According to r2SCAN+rVV10, HgBe3Te4 (100) (No. 31) has a surface energy γ of 0.41 J m-2.
According to hybrid DFT (HSE06), Li2AlNbO4 (P63/mmc) has a theoretical band gap of 2.78 eV.
At the DFT (r2SCAN) level, AcRhSi3 (No. 63) shows a volume of 19.0 Å³/atom.
According to DFT (r2SCAN), cristobalite-type boron phosphate has a modulus of rigidity of 66 GPa and a Young's modulus of 148 GPa.
According to RPBE, Ir28Zn28B (0001) (No. 143) has a RPBE molecular adsorption energy of H2O of -0.49 eV.
At the DFT (LDA) level, Zr26N27 (No. 225) shows a theoretical band gap of 0.00 eV.
At the DFT (r2SCAN) level, Th2NS (R-3m) shows a magnetic moment of 0.00 μB per atom.
At the DFT (r2SCAN) level, In3GaO6 (No. 59) shows a bulk modulus B of 180 GPa.
According to r2SCAN+rVV10, HfNbS4 (No. 10) has a theoretical band gap of 0.00 eV.
At the the study of a defect in HSE06 (with r2SCAN's lattice and size correction) level, the Cu_Ga defect in Zn2GaPN4 (No. 4) shows a donor level below the CBM (HSE06) of 3.87 eV, a HSE06 defect acceptor level above the VBM of 0.71 eV and a HSE06 depth of the defect's deepest level from the nearer band edge of 1.26 eV.
At the DFT (r2SCAN) level, Hf4ZrC4 (No. 87) shows a modulus of rigidity of 153 GPa and a Young's modulus of 366 GPa.
At the DFT (r2SCAN) level, the H_i defect in Sr2Pt (No. 62) shows a H binding energy (one added atom) of 0.37 eV, a volume change on inserting one H atom of -7.1 Å³ and a H-induced change in net cell magnetic moment (one atom added) of 0.00 Bohr magnetons.
At the r2SCAN+rVV10 level, YSn2O3Cl (P4/nmm) shows a bulk modulus B of 52 GPa.
According to DFT (r2SCAN), Ta2NiAl3 (No. 166) has a modulus of rigidity of 133 GPa and a Young's modulus of 321 GPa.
According to DFT-PBEsol, CeNiCu (No. 62) has a modulus of rigidity of 27 GPa and a Young's modulus of 74 GPa.
At the DFT (r2SCAN) level, Y2Ge3S3Br3 (P-31m) shows a bulk modulus B of 14 GPa.
According to DFT (r2SCAN), KSc8Ta8C12Br8 (No. 164) has a modulus of rigidity of 39 GPa and a Young's modulus of 98 GPa.
At the DFT (r2SCAN) level, Hf8Zr8C12F9 (No. 164) shows an E_form of -1.91 eV/atom.
At the DFT (r2SCAN) level, Ti2TaMoC4 (10-10) (No. 194) shows a surface energy γ of 2.36 J m-2.
According to DFT (r2SCAN), α-ZrSi (Pnma) has a mean E_vac for a set of vacancies of 2.49 eV.
According to DFT (r2SCAN), GdY2In3O9 (No. 185) (remark: the magnetic order is undecided) has a largest site-resolved magnetic moment of 6.86 Bohr magnetons, a magnetization of 0.38 T and an energy advantage of parallel spin alignment over the best alternative arrangement of 0.0 meV per magnetic atom.
According to DFT (r2SCAN), Li2BiCu4O8 (I4/mmm) has an E_form of -1.05 eV/atom.
According to DFT (r2SCAN), the (001) surface of Sc2NbN3 (I4/mmm) has a surface energy γ of 1.37 J m-2.
According to DFT (r2SCAN), CsNb6W3Si18N36 (No. 187) (remark: the magnetic order is undecided) has a largest site-resolved magnetic moment of 0.21 Bohr magnetons, a magnetization of 0.01 T and an absolute spin polarisation at the Fermi level of 62 %.
At the DFT (r2SCAN) level, MgCdTeS (No. 139) shows a volume of 30.1 Å³/atom.
At the DFT (r2SCAN) level, K2ReO4 (No. 139) shows a bulk modulus B of 79 GPa.
According to DFT (r2SCAN), the (131) surface of Co2NiPt3 (Cmmm) (remark: on (131), nearest to Pt) has an EFS(CH4 dissociation, adjacent fragments, r²SCAN) of 0.14 eV.
According to hybrid DFT (HSE06), Cs2Pb2O3 (Cmcm) has a volume of 27.8 Å³/atom.
At the DFT (r2SCAN) level, CsRb5BaBi4Zr4O18 (P2/m) shows a density ρ of 5.92 g cm⁻³, a formation energy with respect to competing phases of 92 meV per atom and a cohesive energy of 5.05 eV/atom.
At the hybrid DFT (HSE06) level, Ag2CuAsS4 (No. 121) shows a theoretical min. direct gap of 1.29 eV, a theoretical Eg (with SOC) of 1.27 eV, a density ρ of 4.69 g cm⁻³ and a formation energy with respect to competing phases of 37 meV per atom.
According to r2SCAN+U, KBa14GdNi16O32 (Pm) has a bulk modulus B of 70 GPa.
According to DFT (r2SCAN), the (01-13) surface of Zr2TaC2N (P-3m1) has a surface energy γ of 2.01 J m-2.